Simulation summary

Formula & Space group & System & Functional & Remark & Result \\
\hline
TaRu2 & Fd-3m & - & PBE & - & density of states within about 0.2 eV of the Fermi level 1.189 states/eV per atom \\
Hg2CuSn & Fm-3m & with the lattice vectors of Rh2CuSn & r²SCAN & - & density of states within about 0.2 eV of the Fermi level 0.417 states/eV per atom; mean Fermi velocity 11.35 10⁵ m/s \\
SnSiTe & P4/nmm & - & rev-vdW-DF2 & - & density of states within about 0.2 eV of the Fermi level 0.452 states/eV per atom \\
Ti2NbVO8 & Pmmm & (100) in-plane biaxial strain of +2% & PBEsol & - & density of states within about 0.4 eV of the Fermi level 0.406 states/eV per atom; spin polarisation near the Fermi level 58.05 %; largest spin moment on one atom 1.222 μB; energy relative to the unstrained cell 8.912 meV/atom; mean in-plane stress, positive in tension 6.944 GPa \\
LiAg3Cl4 & C2/m & +3% biaxial strain in the (001) plane & r2SCAN+rVV10 & - & calculated band gap 1.83 eV \\
wurtzite AlN & P63mc & +1.2% shear strain between [0001] and [11-20] & LDA & - & hole mass (harmonic mean over directions) 0.707 m_e; energy relative to the unstrained cell 0.531 meV/atom; shear stress 1.381 GPa \\
LaBiAl2O6 & P-3m1 & - & HSE06@PBE & - & calculated smallest direct gap 3.763 eV \\
Au4AgIn2Sn & Pmm2 & under uniaxial strain of -1.5% in the [100] direction & r²SCAN & - & lattice constant a 3.552 Å; lattice constant b 4.350 Å; lattice constant c 10.68 Å; density 12.52 g/cm³; mean distance to the nearest neighbour 2.810 Å; shortest distance from Ag to its first shell of neighbours 2.845 Å \\
HfRu3Nb2N6 & P3m1 & - & PBE & doubtful: it includes the strain energy of another functional's geometry & formation energy -0.31 eV per atom \\
InB3N4 & Imm2 & - & PET-MAD-S 1.6+D3(BJ) (machine-learned potential) & - & formation energy -0.20 eV per atom \\
Cd3STe2 & Cm & -2.4% biaxial strain in the (001) plane & r²SCAN & - & longest distance from S to its first shell of neighbours 2.600 Å; strain normal to the (001) plane 2.338 % \\
tetragonal PbTiO3 & - & under uniaxial strain of -1.5% in the [001] direction & PBEsol & doubtful & electron effective mass 0.81 electron masses \\